rock-salt lead selenide, potassium at an interstitial site | r²SCAN+rVV10 (remark: the guest may have taken a host atom's site) | Bader charge of the K atom in charge state +1 0.76 e
cubic AlIn3As4 (P-43m, cubic), potassium at an interstitial site, alloy with an ordered atomic arrangement | r²SCAN+rVV10 | Bader charge of the K atom in charge state +1 0.62 e
HZO (P-1, triclinic), potassium-for-zirconium substitution, alloy with an ordered atomic arrangement | r2SCAN (remark: this charge state isn't settled) | Bader charge of the K atom in charge state +1 0.83 e | Bader charge of the K atom in charge state -1 0.80 e | Bader charge of the K atom in charge state -3 0.78 e